DFT results

According to DFT (r2SCAN), As<sub>3</sub>Ca<sub>2</sub>NiRh<sub>4</sub> (#115) has an average Bader charge of Ca of 1.43 e, an average Bader charge of Ni of 0.03 e, an average Bader charge of Rh of -0.51 e and an average Bader charge of As of -0.28 e.

At the r²SCAN+rVV10 level, ILaTe (#59) shows an average Bader charge of La of 1.80 e, an average Bader charge of Te of -1.15 e and an average Bader charge of I of -0.65 e.